First-principles data

Task: estimate the LDA result for hexagonal MnNiP (space group P-62m) (+3% biaxial strain in the (0001) plane, other dimensions held).
Answer: mean nearest-neighbor separation 2.260 Å, shortest bond length from Mn to its first coordination sphere 2.335 Å and largest Mn–ligand distance in the first coordination shell 2.659 Å

Q: What does r²SCAN give for rhombohedral Ga5AlN6 (space group R3) (+1% uniaxial strain along [0001], other dimensions held)?
A: The mean nearest-neighbor separation is 1.929 Å, the shortest bond length from Ga to its first coordination sphere is 1.946 Å and the largest Ga–ligand distance in the first coordination shell is 1.971 Å.

Q: What does r²SCAN give for CaNb2O6 (space group P42/mnm) (-3.6% biaxial strain in the (001) plane, other dimensions held)?
A: The mean nearest-neighbor separation is 1.967 Å, the shortest bond length from Nb to its first coordination sphere is 1.937 Å and the largest Nb–ligand distance in the first coordination shell is 1.982 Å.

Task: estimate the PBE result for GeHfO3 (space group Amm2) (remark: doubtful).
Answer: mean nearest-neighbor separation 1.964 Å, lattice constant b 5.781 Å, unit cell dimension c 6.059 Å and average distance from the Hf site to its 6 nearest neighbors 2.097 Å

Task: estimate the PBEsol result for a 2D sheet of Ga2Te3.
Answer: mean nearest-neighbor separation 2.750 Å, thickness between the outermost atoms 6.676 Å, a 3.943 Å and average distance from the Ga site to its 6 nearest neighbors 2.828 Å

Task: estimate the LDA result for tetragonal Pt3Fe (space group P4/mmm) (+1.6% uniaxial strain along [100], other dimensions held).
Answer: mean nearest-neighbor separation 2.704 Å, shortest bond length from Fe to its first coordination sphere 2.704 Å and largest Fe–ligand distance in the first coordination shell 2.738 Å

Task: estimate the PBE result for a 2D sheet of SnO (+1% biaxial strain in its plane).
Answer: mean nearest-neighbor separation 2.265 Å, thickness between the outermost atoms 2.331 Å, shortest bond length from O to its first coordination sphere 2.265 Å and largest O–ligand distance in the first coordination shell 2.265 Å

Q: What does PBE give for TiCr3O6 (space group R3) (+3% shear strain between [1-100] and [0001])?
A: The mean nearest-neighbor separation is 1.968 Å, the shortest bond length from O to its first coordination sphere is 1.955 Å and the largest O–ligand distance in the first coordination shell is 2.114 Å.